First-principles data

Task: estimate the rVV10 result for TaRe3S4Se4 [P3m1].
Answer: E_form -0.4 eV/atom

Q: What does DFT-PBEsol give for the Ca-La-Cd compound CaLaCd2 [Fm-3m]?
A: The E_form is -0.4 eV/atom.

Q: What does DFT (r2SCAN) give for the Sr-Ca-Ag compound SrCa3Ag [Pm-3m]?
A: The E_form is -0.1 eV/atom.

Task: estimate the optB88-vdW result for HgGeSb2 [R-3m].
Answer: E_form 0.1 eV/atom

Q: What does SevenNet-l3i5 (machine-learned potential) give for the lithium barium titanium oxide Li2BaTiO4 [I-42m]?
A: The E_form is -2.6 eV/atom.

Q: What does r2SCAN+rVV10 give for the zirconium arsenide Zr2As [P4/nmm]?
A: The E_form is -1.0 eV/atom.

Task: estimate the rVV10 result for ordered NaGaS0.5Se1.5 [R3m].
Answer: E_form -0.2 eV/atom

Q: What does DFT (r2SCAN) give for the Mg-Nb-Zn compound Mg2NbZn3 [P4/mmm]?
A: The E_form is -0.1 eV/atom.

Q: What does SevenNet-0 (machine-learned potential) give for Ga7AlN5As3 [P3m1]?
A: The E_form is -0.2 eV/atom.

Q: What does SevenNet-0+D3(BJ) (machine-learned potential) give for Al2Ga2PAs2Sb [P1]?
A: The E_form is -0.3 eV/atom.

Q: What does r2SCAN+rVV10 give for the scandium cadmium aluminum oxide ScCdAlO4 [R3m] (remark: doubtful: it includes the strain energy of another functional's geometry)?
A: The E_form is -2.9 eV/atom.

Q: What does hybrid DFT (HSE06) give for the lutetium indium bismuth oxide Lu2InBiO6 [R3] (remark: doubtful: it includes the strain energy of another functional's geometry)?
A: The E_form is -2.5 eV/atom.

Q: What does mBEEF give for Co3IrGeSi3 [R3] (remark: doubtful: it includes the strain energy of another functional's geometry)?
A: The E_form is -0.4 eV/atom.

Task: estimate the RPA@r2SCAN result for the potassium chloride KCl2 [C2/m] (remark: doubtful: it includes the strain energy of another functional's geometry).
Answer: E_form -1.5 eV/atom

Q: What does optB88-vdW give for the aluminum iron oxide AlFeO3 [Amm2] (remark: not the ground state; doubtful: it includes the strain energy of another functional's geometry)?
A: The E_form is -2.1 eV/atom.

Q: What does hybrid DFT (HSE06) give for the Nb-Rh compound NbRh2 [Fd-3m]?
A: The E_form is -0.3 eV/atom.